1. fluorinated wurtzite ZnO (10-10) surface with an F coverage of 11.9 nm⁻², top Zn atom (originally bonded to 4 F and 1 O) carrying 1 py (py = pyridine), A = 1.34 nm² per surface cell: r2SCAN+rVV10 (remark: a state may be metastable; the surface is metastable, as it has a lower form) Bader charge of the Zn atom 1.41 e, total Bader charge of the ligands 0.16 e, outward displacement of the Zn atom -0.04 Å, length of the Zn atom's shortest bond to the surface 1.95 Å, number of the Zn atom's remaining bonds to the surface 4